[DFT-HSE06] zinc monoselenide, lithium–nitrogen complex (Li_Zn–N_Se) (remark: the host may rearrange around Li_Zn–N_Se(+1)): total magnetic moment in charge state +1 = 1 Bohr magnetons